Simulation summary

Task: estimate the r²SCAN+rVV10 result for the reaction HfCl4 → HfCl3* + Cl* on Ge(100)-(2×1) with H-Ge-Ge-H surface dimers (one H per dimer atom) (1.28 nm² supercell).
Answer: length of the new Hf-Ge bond in the product 2.60 Å and length of the new Cl-Ge bond in the product 2.18 Å